According to r2SCAN, the (101) surface of Ni3B (Pnma, #62) (NM calculation) has a surface energy γ of 2.47 J/m². At the HSE06 with spin-orbit coupling level, InNHBr (Pmn21, #31) shows a HSE06+SOC band gap of 2.56 eV.